First-principles data

Formula & Symmetry & Method & Remark & Result \\
\hline
Pb6Te3Se2S & Pmm2 & PBEsol & - & maximum zone-centre vibrational frequency of the computational cell 177.2 1/cm \\
Cs$_4$F$_3$Br & Pmmm & PET-MAD-S 1.6 (machine-learned potential) & - & maximum zone-centre vibrational frequency of the computational cell 198.5 1/cm \\
BaGa2O4 & P6322 & PBEsol & - & maximum zone-centre vibrational frequency of the computational cell 857.1 1/cm \\
AlCl3 & R-3, rhombohedral & PET-OMat-S+D3(BJ) (machine-learned potential) & - & maximum zone-centre vibrational frequency of the computational cell 441.4 1/cm \\
ZrCo$_3$Ni$_3$Si$_6$ & Cmm2 & MACE-MPA-0 (machine-learned potential) & - & maximum zone-centre vibrational frequency of the computational cell 430.0 1/cm; energy of mixing ΔE$_{mix}$ (reference states: ZrCo$_6$Si$_6$ and ZrNi$_6$Si$_6$, both in space group P6/mmm) -6.033 meV atom⁻¹ \\
ZrPtPd$_4$ & F$\bar{4}$3m & PBEsol & - & maximum zone-centre vibrational frequency of the computational cell 358.6 1/cm; Hill-averaged Poisson ratio 0.326; polycrystalline longitudinal elastic wave velocity v$_l$ 5.011 km/s; aggregate shear-wave velocity V$_S$ 2.548 km/s; Debye temperature derived from elastic moduli 338.6 K \\
AgPdPb$_8$ & C222 & EAM (force field) & - & maximum zone-centre vibrational frequency of the computational cell 121.6 1/cm \\
Cd$_3$PbSnSe$_2$Te$_3$ & C2 & PET-OMAD-S (machine-learned potential) & - & maximum zone-centre vibrational frequency of the computational cell 145.4 1/cm \\
K$_4$Pd$_2$TeSe$_3$ & Cm & MACE-MPA-0 (machine-learned potential) & - & maximum zone-centre vibrational frequency of the computational cell 210.7 1/cm; energy of mixing ΔE$_{mix}$ (reference states: K$_2$PdSe$_2$ and K$_2$PdTe$_2$, both in space group Cmc21) 10.58 meV atom⁻¹ \\
Au$_9$In$_3$Bi$_2$Sb & R3 & SevenNet-l3i5 (machine-learned potential) & - & maximum zone-centre vibrational frequency of the computational cell 135.4 1/cm \\
Ge (germanium) & I4/mmm & PBEsol & - & maximum zone-centre vibrational frequency of the computational cell 295.8 1/cm \\
Cs2GeF2Br4 & I4/mmm & PET-MAD-S 1.6 (machine-learned potential) & - & maximum zone-centre vibrational frequency of the computational cell 574.4 1/cm \\
Ag$_3$AuCu$_2$Ga$_4$ & Amm2 & PET-OMat-S (machine-learned potential) & - & maximum zone-centre vibrational frequency of the computational cell 200.5 1/cm \\
Zn2PCl & I-42d & SevenNet-0 (machine-learned potential) & - & maximum zone-centre vibrational frequency of the computational cell 334.4 1/cm \\
La3LuAl4O12 & Im-3m & MACE-MPA-0 (machine-learned potential) & - & maximum zone-centre vibrational frequency of the computational cell 730.5 1/cm \\
RbGa2F7 & Cmmm & PBEsol & - & maximum zone-centre vibrational frequency of the computational cell 545.1 1/cm \\
ordered Zr$_{2.5}$Ti$_{0.5}$Ir & P$\bar{4}$m2 & PET-OMat-S (machine-learned potential) & - & maximum zone-centre vibrational frequency of the computational cell 279.9 1/cm \\
Sc$_6$Fe$_3$Zn$_3$B$_2$C & C2/m & SevenNet-l3i5 (machine-learned potential) & - & maximum zone-centre vibrational frequency of the computational cell 860.5 1/cm \\
NiIn$_3$AuAg & I4/mmm & PET-OMat-S (machine-learned potential) & - & maximum zone-centre vibrational frequency of the computational cell 182.3 1/cm \\
K$_3$HSe$_2$O$_8$ (tripotassium hydrogen diselenate) & C2/m & MACE-MPA-0 (machine-learned potential) & - & maximum zone-centre vibrational frequency of the computational cell 1555 1/cm \\
Mn2Al5Cd7 & C2 & PET-OMat-S (machine-learned potential) & - & maximum zone-centre vibrational frequency of the computational cell 291.1 1/cm; Hill-averaged Poisson ratio 0.406; polycrystalline longitudinal elastic wave velocity v$_l$ 3.261 km/s; aggregate shear-wave velocity V$_S$ 1.296 km/s; Debye temperature derived from elastic moduli 163.7 K \\
Lu4SnGeTe2 & I-4 & MACE-MPA-0 (machine-learned potential) & - & maximum zone-centre vibrational frequency of the computational cell 180.0 1/cm \\
ZnCd3Hg2O6 & Cm & MACE-MPA-0 (machine-learned potential) & - & maximum zone-centre vibrational frequency of the computational cell 629.5 1/cm \\
PbCdSn$_2$TeSe$_3$ & Pmmm & PET-OMat-S (machine-learned potential) & - & maximum zone-centre vibrational frequency of the computational cell 130.9 1/cm; energy of mixing ΔE$_{mix}$ (reference states: PbCdSn$_2$Se$_4$ and PbCdSn$_2$Te$_4$, both in space group Pmmm) 10.17 meV atom⁻¹ \\
K$_3$RbNa$_2$Ir$_2$Br$_{12}$ & Cm & PET-MAD-S 1.6 (machine-learned potential) & - & maximum zone-centre vibrational frequency of the computational cell 226.3 1/cm; energy of mixing ΔE$_{mix}$ (reference states: Rb$_2$NaIrBr$_6$ and K$_2$NaIrBr$_6$, both in space group P$\bar{3}$m1) 0.031 meV atom⁻¹ \\
Sr4HfTiO8 & Cmmm & SevenNet-0 (machine-learned potential) & - & maximum zone-centre vibrational frequency of the computational cell 797.4 1/cm; energy of mixing ΔE$_{mix}$ (reference states: Sr$_2$TiO$_4$ and Sr$_2$HfO$_4$, both in space group I4/mmm) 3.727 meV atom⁻¹ \\
As2S2O & C2 & rev-vdW-DF2 & - & maximum zone-centre vibrational frequency of the computational cell 537.8 1/cm \\
Hf4Zr4Ir4Co3Ni & P-43m & SevenNet-l3i5 (machine-learned potential) & not the ground state & maximum zone-centre vibrational frequency of the computational cell 188.5 1/cm; energy of mixing ΔE$_{mix}$ (reference states: HfZrIrCo and HfZrIrNi, both in space group F$\bar{4}$3m) -3.500 meV atom⁻¹ \\
SiGeBi$_2$Te$_6$ & P31m & PBEsol+D3 & - & maximum zone-centre vibrational frequency of the computational cell 404.1 1/cm; energy of mixing ΔE$_{mix}$ (reference states: SiBiTe$_3$ and GeBiTe$_3$, both in space group P$\bar{3}$1m) 0.960 meV atom⁻¹ \\
ZnHgPb$_8$Se$_8$Te$_2$ & Amm2 & PET-OMAD-S (machine-learned potential) & - & maximum zone-centre vibrational frequency of the computational cell 204.6 1/cm \\
CsKNiCl$_5$ & Imm2 & SevenNet-l3i5+D3(BJ) (machine-learned potential) & - & maximum zone-centre vibrational frequency of the computational cell 338.0 1/cm \\
TiNb$_2$Mo$_2$Co & I4/mmm & SevenNet-0 (machine-learned potential) & - & maximum zone-centre vibrational frequency of the computational cell 218.1 1/cm; energy of mixing ΔE$_{mix}$ (reference states: Ti$_3$Mo$_2$Co and Nb$_3$Mo$_2$Co, both in space group P4/mmm) -2.627 meV atom⁻¹ \\